## amorphous SiO2 with 4.1 OH per nm², Si atom (in C8H11O2Si; bonded to 2 O and C, and to O of the surface) of the adsorbed product of the step O-H* + SiPh(OMe)3 → O-SiPh(OMe)2* + MeOH, coverage 0.69 per nm²
PBEsol ΔSCF on r2SCAN+rVV10 geometries results
remark: not checked against measurements; one small patch, and a learned potential made the glass; the surface is metastable, as it has a lower form; the product may have lower forms
core-level Si 2p3/2 binding-energy shift (relative to Si bonded to 3 O and C in gaseous SiPh(OMe)3): 0.62 eV